{"formula": "gaseous ZnCl(NH2)", "case": "name: amidochlorozinc", "xc": "binary-encounter-Bethe (BEB) theory on G0W0 levels//ωB97X-D3(BJ)", "remark": "not checked against measurements", "electron energy at the peak of the ionization cross section [eV]": 80}
{"formula": "gaseous BMe2(OH2)", "case": "name: aquadimethylboron", "xc": "binary-encounter-Bethe (BEB) theory on G0W0 levels//ωB97X-D3(BJ)", "remark": "not checked against measurements", "electron energy at the peak of the ionization cross section [eV]": 70}
{"formula": "gaseous GeMe3(OSiMe3)", "case": "name: trimethyl(trimethylsiloxy)germane", "xc": "binary-encounter-Bethe (BEB) theory on G0W0 levels//ωB97X-D3(BJ)", "remark": "not checked against measurements", "electron energy at the peak of the ionization cross section [eV]": 71}
{"formula": "gaseous GaMe(NMe2)", "case": "name: (dimethylamido)(methyl)gallium", "xc": "binary-encounter-Bethe (BEB) theory on G0W0 levels//ωB97X-D3(BJ)", "remark": "not checked against measurements", "electron energy at the peak of the ionization cross section [eV]": 72}
{"formula": "gaseous ClO3F", "case": "name: fluorotrioxochlorine", "xc": "binary-encounter-Bethe (BEB) theory on G0W0 levels//ωB97X-D3(BJ)", "remark": "not checked against measurements", "electron energy at the peak of the ionization cross section [eV]": 108}
{"formula": "gaseous CHF2CF2CHF2", "case": "name: 1,1,2,2,3,3-hexafluoropropane", "xc": "binary-encounter-Bethe (BEB) theory on G0W0 levels//ωB97X-D3(BJ)", "remark": "not checked against measurements", "electron energy at the peak of the ionization cross section [eV]": 114}
{"formula": "gaseous SnCl3(OCH2CF3)", "case": "name: trichloro(2,2,2-trifluoroethoxo)tin", "xc": "binary-encounter-Bethe (BEB) theory on G0W0 levels//ωB97X-D3(BJ)", "remark": "not checked against measurements", "electron energy at the peak of the ionization cross section [eV]": 83}
{"formula": "gaseous GeMe(CF3)", "case": "name: methyl(trifluoromethyl)germanium", "xc": "binary-encounter-Bethe (BEB) theory on G0W0 levels//ωB97X-D3(BJ)", "remark": "not checked against measurements", "electron energy at the peak of the ionization cross section [eV]": 89}
{"formula": "gaseous AlH(OSiH3)", "case": "name: hydrido(siloxo)aluminium", "xc": "binary-encounter-Bethe (BEB) theory on G0W0 levels//ωB97X-D3(BJ)", "remark": "not checked against measurements", "electron energy at the peak of the ionization cross section [eV]": 64}
{"formula": "gaseous CF2BrCF2Br", "case": "name: 1,2-dibromotetrafluoroethane", "xc": "binary-encounter-Bethe (BEB) theory on G0W0 levels//ωB97X-D3(BJ)", "remark": "not checked against measurements", "electron energy at the peak of the ionization cross section [eV]": 88}
{"formula": "gaseous AlH2(NEt2)", "case": "name: (diethylamido)dihydridoaluminium", "xc": "binary-encounter-Bethe (BEB) theory on G0W0 levels//ωB97X-D3(BJ)", "remark": "not checked against measurements", "electron energy at the peak of the ionization cross section [eV]": 70}
{"formula": "gaseous GeCl3Br", "case": "name: bromotrichlorogermane", "xc": "binary-encounter-Bethe (BEB) theory on G0W0 levels//ωB97X-D3(BJ)", "remark": "not checked against measurements", "electron energy at the peak of the ionization cross section [eV]": 66}